| crystal | symmetry | case | method | remark | spin-spin contribution to the zero-field splitting D [MHz] | magnitude of the transverse zero-field splitting from dipolar spin-spin coupling alone [MHz] |
|---|---|---|---|---|---|---|
| 3C-SiC | F-43m | interstitial C, 3C polytype, charge 0, spin 1, about D2d symmetry | DD-PBE0 on HSE06 geometries | such values missed their lab check; not corrected for spin contamination | 2308 | 0.00 |